Sr2Ni3, (100) film, about 8 Å thick, with Eu for the outermost Sr by r2SCAN -> spin polarisation in the vicinity of the Fermi level 50.32 %, largest single-site spin moment (m_max) 6.948 μB
Ni8Ge (I4/mmm), neutral Ni vacancy (next to 1 Ge and 11 Ni), 27-atom cell by PBEsol (remark: doubtful: the average over energy may be far from the value at the Fermi level itself, and can even change the other way) -> spin polarisation in the vicinity of the Fermi level -29.52 %
A15 RhCr₃, Fe at the Cr position, 1 of 24 replaced by r2SCAN (remark: doubtful) -> spin polarisation in the vicinity of the Fermi level 4.26 %, total spin moment ms of the cell 4.931 μB, largest single-site spin moment (m_max) 2.780 μB
delafossite CoPdO₂, Nb at the Co position, dopant: Nb, 25% by PBEsol -> spin polarisation in the vicinity of the Fermi level 7.14 %, total spin moment ms of the cell 1.033 μB, largest single-site spin moment (m_max) 0.148 μB
intermetallic Fe₂CoPtNi₂(110) surface (P4mm), d_slab = 5.5 Å by HSE06 (remark: doubtful) -> spin polarisation in the vicinity of the Fermi level -14.02 %
vanadium molybdenum tantalum sulfide (VMo₂TaS₈) (Pmm2), Cr at the Mo position (site 2 of 2), 1 of 4 replaced by r2SCAN -> spin polarisation in the vicinity of the Fermi level -23.99 %, total spin moment ms of the cell 2.594 μB, largest single-site spin moment (m_max) 1.966 μB
vanadium nickel silicide (VNiSi) (Pnma), (100)-oriented surface, d_slab = 8.9 Å by r2SCAN -> spin polarisation in the vicinity of the Fermi level 4.94 %, largest single-site spin moment (m_max) 1.915 μB
IrCoGe2 (Fm-3m), (110) surface, 8.5 Å film by r2SCAN (remark: doubtful) -> spin polarisation in the vicinity of the Fermi level 1.18 %
rubidium manganese vanadium bromide (RbMnVBr₆) (P312), neutral vacancy on the Br sublattice, supercell size: 27 atoms by r2SCAN -> spin polarisation in the vicinity of the Fermi level 100 %, total spin moment ms of the cell 22 μB, largest single-site spin moment (m_max) 4.591 μB
strontium iridium tin nitride (Sr₅IrSnN₂) (P4/mmm), neutral Ir on the Sn site, supercell size: 36 atoms by r2SCAN (remark: not the ground state) -> spin polarisation in the vicinity of the Fermi level -4.56 %, largest single-site spin moment (m_max) 0.782 μB
intermetallic Ti₂RhCo₅ (I4/mmm), Mn at the Co position (next to 8 Co and 4 Ti), 1 of 20 replaced by PBEsol (remark: doubtful) -> spin polarisation in the vicinity of the Fermi level -3.52 %, total spin moment ms of the cell 4.164 μB
intermetallic Mg₄MnNi₇ (Cmm2), dopants on nearby sites by HSE06 (remark: doubtful) -> spin polarisation in the vicinity of the Fermi level -13.33 %, total spin moment ms of the cell 15.25 μB
Cu₃GeO₄(010) surface (Pmn2₁), d_slab = 10.9 Å by r2SCAN -> spin polarisation in the vicinity of the Fermi level -97.03 %, largest single-site spin moment (m_max) 0.373 μB
zirconium vanadium telluride (ZrV₂Te₆), P at the Te position (next to 2 V and 1 Zr) in a sheet, 1 of 18 replaced by r2SCAN (remark: doubtful) -> spin polarisation in the vicinity of the Fermi level 50.31 %, total spin moment ms of the cell 7.023 μB
zeta′-SnAu₅, Fe at the Sn position, 1 of 4 replaced by HSE06 -> spin polarisation in the vicinity of the Fermi level 2.14 %, largest single-site spin moment (m_max) 3.686 μB
Co₄Y₂Si₃P (P4mm), neutral interstitial H, supercell size: 40 atoms by PBEsol (remark: doubtful: the average over energy may be far from the value at the Fermi level itself, and can even change the other way) -> spin polarisation in the vicinity of the Fermi level 7.94 %
intermetallic FePtPdNi₅ (Amm2) by PBEsol (remark: doubtful: the average over energy may be far from the value at the Fermi level itself, and can even change the other way) -> spin polarisation in the vicinity of the Fermi level -48.81 %
uranium palladium antimonide (UPdSb₂) (P4/nmm), neutral vacancy on the Pd sublattice, supercell size: 32 atoms by rVV10 -> spin polarisation in the vicinity of the Fermi level -1.13 %, total spin moment ms of the cell 0.201 μB, largest single-site spin moment (m_max) 1.879 μB
Fe3GaAl2 (P4/mmm), Mn substituting for Fe (14-fold site), 1 in 12 by PBEsol (remark: doubtful: the average over energy may be far from the value at the Fermi level itself, and can even change the other way) -> spin polarisation in the vicinity of the Fermi level -56.04 %
uranium molybdenum boride (UMoB₄) (Cmmm) by r2SCAN (remark: doubtful) -> spin polarisation in the vicinity of the Fermi level 24.69 %, largest single-site spin moment (m_max) 1.709 μB
lithium cerium copper phosphide (LiCeCu₂P₂) (P-3m1), (11-20)-oriented surface, d_slab = 5.9 Å by PBEsol -> spin polarisation in the vicinity of the Fermi level 74.05 %, largest single-site spin moment (m_max) 0.782 μB
Pt2Ni3Cu5 (P-6m2), Au substituting for Pt, 25% Au by HSE06 (remark: doubtful) -> spin polarisation in the vicinity of the Fermi level 5.08 %
intermetallic Ta₅Mn₄Fe(110) surface (P4/mmm), d_slab = 4.3 Å by r2SCAN (remark: doubtful) -> spin polarisation in the vicinity of the Fermi level -36.91 %
intermetallic HfCrAl₄(001) surface (Pmma), d_slab = 6.6 Å by HSE06 (remark: doubtful) -> spin polarisation in the vicinity of the Fermi level -10.57 %
Sc4FeCo3 (I4/mmm), (100) surface, 6.5 Å film by HISS (remark: doubtful) -> spin polarisation in the vicinity of the Fermi level 5.61 %
intermetallic Gd₂Au₂Sn(100) surface (P4/mbm), d_slab = 3.9 Å by HSE06 -> spin polarisation in the vicinity of the Fermi level 16.33 %, largest single-site spin moment (m_max) 7.215 μB
NbW2SnS8 (P3m1), Cr substituting for W (site 2 of 2), 1 in 6 by HSE06 -> spin polarisation in the vicinity of the Fermi level -58.46 %, largest single-site spin moment (m_max) 2.392 μB
yttrium cobalt germanide (Y₂Co₃Ge) (R-3m), neutral Co on the Y site, supercell size: 24 atoms by r2SCAN -> spin polarisation in the vicinity of the Fermi level -25.40 %, total spin moment ms of the cell 12.26 μB, largest single-site spin moment (m_max) 1.760 μB
intermetallic ZrTaCo₃Ni (R3m) by PBEsol -> spin polarisation in the vicinity of the Fermi level -3.38 %, largest single-site spin moment (m_max) 0.096 μB, E_mix (ref. ZrTaCo₄ and ZrTaNi₄, both F-43m) 3.237 meV per atom
MnPt2Zn8 (Immm), (010) surface, 10.5 Å film by r2SCAN+rVV10 (remark: not the ground state; doubtful) -> spin polarisation in the vicinity of the Fermi level -3.34 %
strontium iron nickel oxide (Sr₂FeNiO₆) (Fm-3m) by LDA (remark: doubtful) -> spin polarisation in the vicinity of the Fermi level -26.77 %
C15 Co₂Nb (Fd-3m), Hf at the Nb position, 1 of 8 replaced by r2SCAN -> spin polarisation in the vicinity of the Fermi level -1.90 %, largest single-site spin moment (m_max) 1.505 μB